DFT results

Calculations on Mg2PtAu (space group P4/mmm) with r2SCAN yield a resistivity–mean free path product along the worst axis of 10.9 ×10⁻¹⁶ Ω m². With HSE06, we obtain for trigonal CsPmMnBr6 (cesium promethium manganese bromide) (space group P312) (remark: 4f moments left out) a maximum absolute local magnetic moment on Mn (atomic-sphere integration) of 4.58 μ_B. With r2SCAN, we obtain for tetragonal IrGa4Al intermetallic (space group I4/mcm) a bulk modulus B of 111 GPa. With r²SCAN+U, we obtain for monoclinic KMnF4·H2O (space group C2/c) a distance between the nearest oxygen and hydrogen atoms of 0.98 Å, a distance between the nearest hydrogen and fluorine atoms of 1.69 Å, a distance between the nearest manganese and fluorine atoms of 1.80 Å and a distance between the nearest potassium and fluorine atoms of 2.67 Å. With r²SCAN+rVV10, we obtain for tetragonal Ba2Au3InBi4 intermetallic (space group P-4m2) a R(450 nm) of 50 %, a R(550 nm) of 50 %, a R(633 nm) of 53 % and a R(650 nm) of 53 %. With r²SCAN+rVV10, we obtain for monoclinic C15H14N2O3 (space group C2/c) an energy separation between the two highest valence bands of 0.00 eV. Calculations on orthorhombic LiSrAs (lithium strontium arsenide) (space group Pnma) with r2SCAN yield an a-axis hole effective mass of 0.29 m_0, a hole effective mass along c of 0.69 m_0 and a m_h* (∥ b) of 0.97 m_0. With r²SCAN+rVV10, we obtain for BaSc2Bi2S (space group P4/mmm) a resistivity–mean free path product along the worst axis of 39.5 ×10⁻¹⁶ Ω m². Calculations on TaNb4Si3 (space group I4/mcm) with r2SCAN yield a cell volume per atom of 16.0 A^3/atom. With r²SCAN+rVV10, we obtain for orthorhombic SrSn4Te5 (strontium tin telluride) (space group Immm) a K/G of 1.84, a v_l of 3.55 km s⁻¹, a transverse speed of sound of 1.99 km s⁻¹, a mean sound velocity v_m of 2.21 km s⁻¹, a θ_Debye of 206 K and a minimum lattice thermal conductivity κ_min of 0.41 W/(m·K). Calculations on monoclinic C10H8CoN14 (space group C2/c) with r²SCAN+rVV10 yield a single-crystal elastic constant C46 of -3.3 GPa. Calculations on orthorhombic Na2CoGeO4 (space group Pmn21) with r²SCAN+U yield a net spin moment of 0.00 Bohr magnetons per atom.